Computed values

When the rhodium adatom on the B20 RhSi(100) face terminated by both rhodium and silicon (ideal cut, lowest-energy termination) is calculated with RPBE + transition-state theory with r2SCAN vibrations (remark: the same calculation in r2SCAN missed its lab check on pure metals' adatoms; a lower path may exist), the log10 defect diff. coeff. (cm²/s) at 300 °C (slower of two orthogonal in-plane axes) is -14.2, the log10 δD (surface mass transport, cm³/s, 100 °C, slower of two perpendicular surface axes, stoichiometric crystal) is -42.9, the log10 δD (surface mass transport, cm³/s, 300 °C, slower of two perpendicular surface axes, stoichiometric crystal) is -31.5 and the log10 δD (surface mass transport, cm³/s, 400 °C, slower of two perpendicular surface axes, stoichiometric crystal) is -28.3.